Formula & Space group & Method & Remark & Result \\
\hline
Sc2AuSi & Amm2 & DFT-r2SCAN & - & calculated band gap 0.00 eV \\
Cs$_{2}$Gd$_{4}$Cu$_{4}$S$_{9}$ & C2/m, no. 12 & DFT-r2SCAN & - & Cu–S nearest-neighbor distance 2.27 angstrom; Gd–S nearest-neighbor distance 2.73 angstrom; Cs–S nearest-neighbor distance 3.35 angstrom \\
Pd$_{2}$Cu$_{2}$Ag$_{2}$Au & C2/m, no. 12 & DFT-r2SCAN & - & unscreened Drude ħω_p 6.00 eV; minimum Drude plasma frequency over polarization directions 5.64 eV; LSPR quality factor −ε′/ε″ (λ = 633 nm) 0.60; percentage of solar radiation absorbed by an opaque slab 32 %; visible light transmittance of a 10 nm film 31 %; width of the energy range where the principal components of Re ε differ in sign 0.00 eV \\
CaIrAl & Pnma, no. 62 & DFT-r2SCAN & metallic, and in good metals electrons carry most of the heat & bulk/shear modulus ratio 2.95; longitudinal wave velocity 4.39 km s⁻¹; speed of sound (transverse waves) 2.12 km s⁻¹; mean sound speed 2.38 km s⁻¹; θ$_{Debye}$ 265 K; minimum phonon thermal conductivity 0.67 W/mK \\
TlAgRhF6 & P312 & DFT-HSE06 & - & calculated band gap 1.26 eV \\
Mg$_{2}$Ni$_{2}$In$_{3}$ & C2/m, no. 12 & DFT-r2SCAN & - & reflectance trough wavelength 520 nm; reflectivity at the dip wavelength 55 % \\
Zr$_{2}$Ti$_{4}$Zn$_{3}$N$_{3}$ & C2/c, no. 15 & DFT-r2SCAN & - & plasma energy 2.26 eV; √⟨v_F²⟩ 2.40 ×10⁵ m/s; figure of merit ρ$_{0λ}$ 25.5 ×10⁻¹⁶ Ω m²; minimum plasma frequency 1.85 eV; ω$_{p}$,max 2.57 eV; figure of merit ρλ along the optimal transport axis 21.2 ×10⁻¹⁶ Ω m² \\
Zn5SeS4 & P3m1 & DFT-r2SCAN & - & elastic constant C$_{11}$ 123 GPa; elastic constant C$_{12}$ 56.2 GPa; elastic constant C$_{13}$ 42.9 GPa; elastic constant C$_{33}$ 146 GPa; elastic constant C$_{44}$ 28.3 GPa; elastic constant C$_{14}$ -0.3 GPa \\
C7H4O2ClF & P-1 & r2SCAN+rVV10 & - & elastic constant C$_{45}$ -4.9 GPa; elastic constant C$_{46}$ -3.8 GPa; elastic constant C$_{56}$ 0.7 GPa \\
Re$_{2}$Al & I4/mmm, no. 139 & DFT-r2SCAN & - & mean net atomic charge of Re from Bader analysis -1.04 e; mean net atomic charge of Al from Bader analysis 2.08 e \\
Mg$_{8}$Ag$_{2}$Sn & Imm2, no. 44 & DFT-r2SCAN & - & width of the energy range where the principal components of Re ε differ in sign 0.00 eV; mean imaginary dielectric constant ε₂ due to interband transitions at wavelengths of 800 to 2500 nm 56 \\
Ag$_{2}$CoBr$_{4}$ & I-42m, no. 121 & r2SCAN+U+rVV10 & - & electron effective mass m* 0.57 m_e \\
C12H20Si2 & C2221 & r2SCAN+rVV10 & - & hydrostatic pressure coefficient of the energy gap 256 meV/GPa; calculated dE_g/d ln V -2.36 eV; calculated direct-gap volume deformation potential a$_{V}$ -2.39 eV; bulk modulus of elasticity 9.2 GPa \\
Sc$_{2}$Ni$_{6}$P$_{5}$ & I4/mmm, no. 139 & DFT-r2SCAN & - & L* 73; a* coordinate in CIELAB color space 2; b* (CIELAB color) 3; CIE 1976 a,b chroma 4 \\
La5Cu4P4O4Cl2 & I4/mmm & DFT-r2SCAN & - & small-sphere absorption in water over the 400–700 nm range 11 μm²/μm³; small-sphere absorption in water over the 700–1350 nm range 4.5 μm²/μm³ \\
MgZr$_{3}$Mn$_{2}$ & P4/mmm, no. 123 & DFT-r2SCAN & - & small-sphere absorption in water over the 400–700 nm range 17 μm²/μm³; small-sphere absorption in water over the 700–1350 nm range 5.1 μm²/μm³ \\